DFT results

amorphous oxide with a metal composition of In:Ga:Zn = 2:3:1, O atom (of a hydroxyl; neighbours Ga at 1.89 Å (which has 4 O), In at 2.14 Å (4 O); H at 0.990 Å; 0.99 Å from the defect) at an O vacancy holding two H (charge +2; as one H on metal and a hydroxyl; the missing O was bonded to 1 In and 2 Ga; nearest metals Ga at 1.8 Å, In at 2.2 Å, Ga at 2.5 Å, Ga at 3.4 Å and Ga at 3.8 Å)
functional: DFT-r2SCAN
remark: such values missed their lab check; a learned potential made the glass
quadrupole coupling C_Q of ¹⁷O: 5.95 MHz
field-gradient asymmetry η: 0.66

dissociation of adsorbed H2O into adsorbed OH and H on CO-precovered Mo(110) (12.5 CO per nm²), in-plane cell area 1.12 nm²
functional: r2SCAN+rVV10//rev-vdW-DF2
remark: the same calculation in rev-vdW-DF2 missed its lab check on clean surfaces' barriers
activation barrier from the adsorbed reactant: 0.74 eV
reverse activation barrier from the separately adsorbed products: 1.99 eV
energy of the transition state less that on the clean surface, both relative to the gas: 0.18 eV

P diffusion along the coincidence interface of Cu(111) with β-Si3N4(0001), 9:1 coincidence cell, rotation angle 0°, Si3N4 strained by -0.3% and -0.3%
functional: DFT-r2SCAN
remark: this method missed its lab check; an idealized interface
energy of the substitutional P above the most stable state of P there: 0.00 eV
energy of the pair of substitutional P and a vacancy on Cu sites above the most stable state of P there: 0.60 eV
energy of the P interstitial or interstitialcy above the most stable state of P there: 0.46 eV

Sb-doped 2H-WS2 (P63/mmc) with 1% of S sites substituted (3.7×10²⁰ cm⁻³), periodically doped layered bulk, dopants neutral, r2SCAN+rVV10 cell kept as before doping
functional: r2SCAN on r2SCAN+rVV10 geometries
remark: not checked against measurements
change from spin-orbit coupling in the Fermi level's depth in the band (undoped host with as many holes in rigid bands): -0.001 eV

niobium monophosphide (space group I4_1md), freestanding NW (wire axis ∥ [100], D = 1.71 nm), modeled as a periodic Nb24P24 cell of 48 atoms
functional: RPBE on rescaled r2SCAN geometries
remark: this method missed its lab check on elements' work functions
work function: 4.01 eV

wurtzite AlN (space group P63mc), S on N's site next to Zr on Al's site, charge 0, spin 1, about C3v symmetry, nucleus: Al with 4 N at 1.87 to 1.96 Å, 2.76 Å from the atom with the most spin, mean of 3 alike
functional: r2SCAN on HSE06 geometries
quadrupole coupling eQVzz/h of ²⁷Al: -3.91 MHz
net spin on the atom (in its Voronoi cell): 0.046 electrons

amorphous In-Ga mixed oxide with a molar In-to-Ga ratio of 2:1, In atom (bonded to 5 O at 2.04 to 2.19 Å), quenched structure 6, no defects
functional: DFT-r2SCAN
remark: such values missed their lab check, which had only other elements; a learned potential made the glass
quadrupole coupling C_Q of ¹¹⁵In: -228 MHz
field-gradient asymmetry η: 0.71

titanium (space group P6_3/mmc), Cr interstitial defect (Cr_i)
functional: PBEsol on r2SCAN geometries
remark: not checked against measurements
solution energy (against bulk Cr): 1.94 eV

C (space group Fd-3m), B on C's site next to Mg on C's site, charge +1, spin 1, about C3v symmetry, nucleus: C with 4 C at 1.53 to 1.54 Å, 2.35 Å from the atom with the most spin, mean of 6 alike
functional: DFT-HSE06
principal ¹³C hyperfine value (smallest in size): 8.92 MHz
principal ¹³C hyperfine value (middle in size): 9.06 MHz
principal ¹³C hyperfine value (largest in size): 16.6 MHz
core-polarization part of the isotropic ¹³C hyperfine coupling: -2.44 MHz

zinc blende indium(III) antimonide, Pd interstitial defect (Pd_i)
functional: DD-RSH-CAM
distance from the Pd atom to its nearest neighbour, Sb (charge 0): 2.75 Å

amorphous oxide with a metal composition of In:Ga:Zn = 4:2:3, In atom (neighbours O at 2.03, 2.06 and 2.10 Å; nearest metal Zn at 2.70 Å; 3.54 Å from the defect) with the most spin in its sphere at an O vacancy holding one H (charge 0; as H on metal; the missing O was bonded to 2 In and 1 Zn; nearest metals Zn at 1.8 Å, In at 1.8 Å, In at 3.3 Å, Ga at 3.5 Å and In at 3.5 Å)
functional: HSE06 on r2SCAN geometries
remark: not checked against measurements; a learned potential made the glass; it may ionize in a larger cell; this method's Ga and In couplings were 30 to 70% too small in two measured radicals; the isotropic part lacks core polarization; this form is never the stable one in HSE06
isotropic ¹¹⁵In hyperfine coupling: 4843 MHz
principal ¹¹⁵In hyperfine value (smallest in size): 4749 MHz
principal ¹¹⁵In hyperfine value (middle in size): 4752 MHz
principal ¹¹⁵In hyperfine value (largest in size): 5029 MHz

β-gallia, Re incorporated on the Ga sublattice (Re_Ga), Ga site, CN = 6 (O), d_avg = 2.00 Å, M = 1 μB (q = +3), 2 μB (q = +2)
functional: DFT-HSE06
transition level above valence band (+3/+2): 1.10 eV
transition level below conduction band (+3/+2): 3.10 eV

ZrSiO4 (space group I41/amd), F on O's site next to interstitial H, charge +1, spin 1/2, about C1 symmetry, nucleus: Si with 4 O at 1.60 to 1.73 Å, 3.11 Å from the atom with the most spin
functional: DD-PBE0 on HSE06 geometries
remark: this charge is never the stable one
net spin on the atom (in its Voronoi cell): 0.001 electrons

4H-carborundum, N–Ti defect pair (N_i–Ti_Si), 4H polytype, charge +2, spin 1/2, on the quasi-cubic site of Si, about Cs symmetry, nucleus: Si with 1 N at 1.83 Å and 3 C at 1.83 to 1.88 Å, 1.83 Å from the atom with the most spin
functional: r2SCAN on HSE06 geometries
remark: the isotropic part lacks core polarization
isotropic ²⁹Si hyperfine coupling a: 11.8 MHz
axial ²⁹Si hyperfine coupling b (A∥ = a + 2b): 0.18 MHz

ordered Ga0.875Al0.125As (space group F-43m), N interstitial defect (N_i), ordered alloy
functional: DD-RSH-CAM
remark: a lower state may be missing; spin-orbit coupling matters here, and is left out; this method missed its lab check
transition level above valence band (0/-1): 1.13 eV
transition level below conduction band (0/-1): 0.58 eV

initially bare m-HfO2(-111) in which O has been exchanged for S, 5.3 per nm², recoil ejection of HfS from the surface, kick away from the surface along its normal, on HfS as a whole incl. bridging ligands, 3 Hf-O, 2 Hf-S and 1 S-Hf anchoring bonds, Hf 1.44 Å below the topmost atom, 1.31 nm² cell, 0 K
functional: r2SCAN+rVV10 on r2SCAN geometries
remark: not checked against measurements
frozen-atom removal energy (to take neutral HfS far away with every atom frozen): 15.43 eV

NH2 on pristine WC(0001) with an outermost W layer, coverage 1.14 × 10¹⁴ cm⁻², molecular state
functional: vdW-DF2
remark: at best metastable, as a reacted form is lower in r2SCAN+rVV10
shortest bond from adsorbate N to surface W: 2.24 Å

Zn2SnO4 (P4122) with substitutional Mo_Sn on 6.25% of Sn sites, 7.7×10²⁰ /cm³, periodic neutral impurities, r2SCAN lattice of the undoped host, spin-orbit coupling neglected
functional: DFT-r2SCAN
remark: not checked against measurements
band velocity relative to the undoped band's (corrected for the array's band folding, conduction band, at the level that one electron per dopant would reach): 0.98
spectral weight kept by the unfolded band (conduction band, at the level that one electron per dopant would reach): 97 %
share of the band on Mo (conduction band, at the level that one electron per dopant would reach): 0.9 %
share of the band on the replaced atom before doping (conduction band, at the level that one electron per dopant would reach): 1.3 %

Cl2-induced oxidation in water of the Ga–P linkage in a Ga(OH)2(H2O)–PH2 cluster representing GaP, 1 M etchant, +3 explicit H2O, multi-step oxidation
functional: ωB97M-V/SMD//B3LYP-D4
remark: this method missed its lab check; rough, as its top isn't a saddle; the metal has fewer neighbors than in many solids, so may react far more easily than its film; the metal may hold too few waters; ωB97M-V's barriers on metals are below measured ones
gas-phase electronic part of the Gibbs energy barrier at 25 °C: -139.2 kJ/mol
continuum solvation part of the Gibbs energy barrier at 25 °C: 77.3 kJ/mol
zero-point part of the Gibbs energy barrier at 25 °C: 7.6 kJ/mol
thermal enthalpy part of the Gibbs energy barrier at 25 °C: -4.1 kJ/mol

reaction Ru(chd)(CO)3* → Ru(cyclo[CH2CHCHCHCHCH])(CO)3* + H* on Ru(10-15) precovered with 11.8 H per nm², 1.69 nm² cell, chd: 1,3-cyclohexadiene
functional: harmonic transition-state theory on RPBE//rev-vdW-DF2
remark: may be too fast, as any rise to the separated fragments isn't counted
log10 of the reaction probability per collision from the gas (300 °C, if the layer doesn't block it): -20.0

amorphous In-Ga mixed oxide with a molar In-to-Ga ratio of 1:5, O atom (bonded to 2 In and 1 Ga; 3.35 Å from the defect) at an O vacancy holding one H (charge -1; as H on metal; the missing O was bonded to 1 In and 2 Ga; nearest metals Ga at 1.3 Å, Ga at 1.8 Å, In at 2.4 Å, Ga at 3.1 Å and Ga at 3.6 Å)
functional: HSE06 on r2SCAN geometries
remark: such values missed their lab check; a learned potential made the glass; the structure isn't a minimum in HSE06; it may ionize in a larger cell; metals trap two of the electrons, and in HSE06 such forms are almost never as stable as charge +1
quadrupole coupling C_Q of ¹⁷O: 4.48 MHz

the reactant complex of the gas-phase ligand exchange PtCl2(CO)2 + Ga(CH3)3 → Pt(CH3)Cl(CO)2 + Ga(CH3)2Cl, singlet
functional: PW6B95-D3(BJ)//ωB97X-D3(BJ)
remark: not checked against measurements
enthalpy at 298 K relative to the separated reactants: -31.7 kJ/mol

hydrolytic cleavage of the Ge–O bond in a Ge(OH)3-OSiH3 cluster representing the oxide of SiGe in water, 1 further explicit water, in pure water, an alternative to the lowest path found, associative path
functional: PBE0-D3(BJ)/SMD//B3LYP-D4
remark: this method missed its lab check
Gibbs energy barrier at 25 °C (largest rise from the reactants or any minimum reached first): 77.4 kJ/mol

amorphous Ga-Zn mixed oxide with a molar Ga-to-Zn ratio of 2:1, O atom (bonded to 2 Ga and 1 Zn; 3.62 Å from the defect) at an O vacancy holding two H (charge +2; as one H on metal and a hydroxyl; the missing O was bonded to 2 Ga and 1 Zn; nearest metals Zn at 1.7 Å, Ga at 1.8 Å, Ga at 3.1 Å, Ga at 3.3 Å and Ga at 3.3 Å)
functional: DFT-r2SCAN
remark: such values missed their lab check; a learned potential made the glass; includes a lasting rearrangement of the glass
quadrupole coupling C_Q of ¹⁷O: 3.25 MHz
field-gradient asymmetry η: 0.15